{"formula": "hexafluorobutadiene adsorbed on bare β-Si3N4(0001)", "case": "coverage 0.67 × 10¹⁴ cm⁻², molecular state", "xc": "r²SCAN+rVV10", "remark": "the surface is metastable, as it has a lower form; at best metastable, as a reacted form is lower in r2SCAN+rVV10", "d_min(C_ads-Si_surf) [Å]": 1.96, "d_min(F_ads-Si_surf) [Å]": 1.83, "d_min(C_ads-N_surf) [Å]": 1.43, "largest Δd(C-C) on adsorption [Å]": 0.270, "largest change in d(C–F) from the free to the adsorbed molecule [Å]": 0.099}
{"formula": "CH3C(CH)NH2 on Co/Si-terminated CoSi2(110)", "xc": "rev-vdW-DF2", "d_min(C–Si), adsorbate C to surface Si [Å]": 1.87, "d_min(C–Co), adsorbate C to surface Co [Å]": 2.04, "d_min(N–Si), adsorbate N to surface Si [Å]": 1.96, "longest C–C bond in the adsorbed species [Å]": 1.50, "adsorbate C–N bond length [Å]": 1.50}
{"formula": "Cp adsorbed on Si-terminated NiSi2(111) precovered with 7.8 O per nm²", "case": "surface cell area 1.15 nm²", "xc": "rev-vdW-DF2", "remark": "the layer has a lower arrangement that the search missed; the search may have missed a lower arrangement of the layer; may include a further rebuilding of the surface", "d_min(C–Si), adsorbate C to surface Si [Å]": 1.94, "d_min(C–Ni), adsorbate C to surface Ni [Å]": 2.11, "longest C–C bond in the adsorbed species [Å]": 1.54}